Formula, Symmetry, System, Method, Remark, Result, experimental value
tetragonal CsKSe, "P42/mmc, no. 131", on the lattice of CsRbSe, hybrid DFT (HSE06), without LO-TO splitting, top zone-centre optical mode 109 1/cm, -
ScTiRe4, F-43m, -, SOGGA, -, ΔEf -0.19 eV/atom, -
rhombohedral Pb4SiSn5, "R3m, no. 160", -, DFT (r2SCAN), -, ΔEf 0.16 eV/atom, -
monoclinic Ca2Cl3I3In2, "Cm, no. 8", -, WC, doubtful, directionally averaged hole effective mass (harmonic mean) 0.909 mₑ, -
B2NP, P-4m2, -, evGW0@r2SCAN, -, computed band gap 2.35 eV, -
tetragonal GeS2, "I-42d, no. 122", "+3% biaxial strain in the (001) plane, other dimensions held", DFT (r2SCAN), -, computed band gap 3.07 eV, unstrained GeS2 (phase not stated): band gap 3.4 eV
monoclinic MgSSe, "Cm, no. 8", -, HSE03, -, computed band gap 1.13 eV, -
orthorhombic CuHfIr, "Cmcm, no. 63", +1.6% biaxial strain in the (010) plane, HSE12+SOC, -, volume per atom 16.4 Å3/atom, -
tetragonal GaHg2NaS4, "I-42m, no. 121", -, PET-OMat-S (machine-learned potential), -, volume per atom 25.4 Å3/atom, -
GeTe3, P4/mmm, -, hybrid DFT (HSE06), doubtful, DOS within ~0.2 eV of EF 0.316 states/eV per atom; average Fermi velocity 12.30 10⁵ m/s, -
cubic C4CuGaN4, "P-43m, no. 215", +0.75% uniaxial strain along [111], DFT-PBEsol, -, strain energy 0.068 meV per atom; uniaxial stress σ (positive in tension) 0.151 GPa, -
monoclinic As6Cd2Ge3Zn, "C2, no. 5", -, PET-MAD-S 1.6 (machine-learned potential), -, ΔEf -0.12 eV/atom, -
tetragonal Co3In2W, "P4/mmm, no. 123", -, hybrid DFT (HSE06), -, DOS within ~0.2 eV of EF 0.443 states/eV per atom; isotropic shear modulus μ (Hill approximation) 89.96 GPa; polycrystalline Young's modulus (Hill) 231.2 GPa; elastic tensor component C11 310.3 GPa; elastic tensor component C12 102.8 GPa; elastic tensor component C13 130.2 GPa, -
hexagonal B2CaRu3, "P6/mmm, no. 191", -, DFT (LDA), -, computed band gap 0.00 eV, -
rhombohedral NbS3V2, "R32, no. 155", -, PET-OMAD-S (machine-learned potential), -, ΔEf -1.04 eV/atom, -
tetragonal Hf2Si, "I4/mcm, no. 140", +2% uniaxial strain along [110], PET-MAD-S 1.6 (machine-learned potential), without LO-TO splitting, top zone-centre optical mode 325 1/cm, -
hexagonal Hf3ScZr2, "P-62m, no. 189", -, DFT (r2SCAN), -, "DOS within ~0.2 eV of EF 0.625 states/eV per atom; orientationally averaged unscreened plasma frequency 3.159 eV; unscreened plasma energy in the basal plane 3.329 eV; free-carrier plasma energy in the c direction 2.788 eV; mean ρ0 × λ over crystal directions 20.92 10⁻¹⁶ Ω m²; bulk resistivity × MFP, basal plane 19.62 10⁻¹⁶ Ω m²", -
Ga3B2NAs4, R3m, -, PET-MAD-S 1.6 (machine-learned potential), -, isotropic shear modulus μ (Hill approximation) 69.07 GPa; polycrystalline Young's modulus (Hill) 169.2 GPa; elastic tensor component C11 188.6 GPa; elastic tensor component C12 50.62 GPa; elastic tensor component C13 51.56 GPa; elastic tensor component C33 244.9 GPa, -
rhombohedral CoNi3Ta2, "R-3m, no. 166", -, EAM (force field), doubtful: the cell and its end members may not have kept one structure, mixing energy relative to TaCo2 and TaNi2 in the Fd-3m structure 0.704 meV per atom, -
orthorhombic B2FeMn, "Amm2, no. 38", +1.5% biaxial strain in the (001) plane, MACE-MPA-0 (machine-learned potential), -, lowest zone-centre optic mode frequency (negative when imaginary) 189.5 1/cm, -
rhombohedral BiCa2LaO6, "R-3, no. 148", -, DFT (r2SCAN), doubtful, average electron effective mass 0.96 mₑ, -
monoclinic HgS4Sb2, "C2/m, no. 12", -, PET-OMat-S+D3(BJ) (machine-learned potential), -, K0 32 GPa, -
hexagonal C2Mo4SiZn, "P-6m2, no. 187", on the lattice of Mo4ZnGaC2, hybrid DFT (HSE06), -, computed band gap 0.00 eV, -
triclinic AlCdGaSe3Te, "P1, no. 1", -, MACE-MPA-0 (machine-learned potential), without LO-TO splitting, top zone-centre optical mode 323 1/cm, -